First-principles data

Within GGA-PBEsol, In₂Al₃P₅ [R3m, no. 160] is found to have a theoretical band gap of 1.0 eV.
Within AM05, NbMoO5 [P4/nmm] is found to have a theoretical band gap of 0.0 eV.
Within HSE06 hybrid DFT, HfCr₂N [Amm2, no. 38] (remark: doubtful) is found to have a theoretical band gap of 0.0 eV.
BaIn₂SnO₆ [R3̄, no. 148] (with the lattice vectors of SrIn₂SnO₆) was studied in DSH, where its theoretical band gap equals 5.6 eV.
Within HSE06 hybrid DFT, TiV₃In₂C₂ [P3m1, no. 156] is found to have a theoretical band gap of 0.0 eV.
Cs2HfI3Cl3 [Fmm2] was studied in GGA-PBEsol, where its theoretical band gap equals 2.2 eV.
Co₃AuSn₂ [P3̄m1, no. 164] (alternating spin-up and spin-down (112̄0) planes) was studied in GGA-PBEsol, where its theoretical band gap equals 0.0 eV.
Fr₄AuBr₃ [Cmmm, no. 65] was studied in TASK, where its theoretical band gap equals 5.4 eV.
Within HSE06+D3(BJ), HfGeSn2Se8 [P-1] (remark: doubtful) is found to have a theoretical band gap of 0.3 eV.
Within PBEsol+D3, Al₆Te₂Se₃S [P3m1, no. 156] (biaxially strained by -2% in the (0001) plane) is found to have a theoretical band gap of 0.6 eV.
Mo₅Ni [C2/m, no. 12] was studied in HSE12s, where its theoretical band gap equals 0.0 eV.
Sr₄IrAg₃ [R3̄m, no. 166] was studied in r²SCAN-L, where its theoretical band gap equals 0.0 eV.
Within HSE06 hybrid DFT, Sn₄C₂AsSe [P6̄m2, no. 187] is found to have a theoretical band gap of 0.0 eV.
In₃AlP₃As [Cm, no. 8] ((010)-plane biaxial strain: +2.4%, cell clamped out of plane) was studied in HSE06@PBE, where its theoretical band gap equals 1.2 eV.
HfTi₃Si₄ [Pmmm, no. 47] ([100] axis strained uniaxially by -3%) was studied in rSCAN, where its theoretical band gap equals 0.0 eV.
Within GGA-PBEsol, La₈In₆AlTl [Fmm2, no. 42] is found to have a theoretical band gap of 0.0 eV.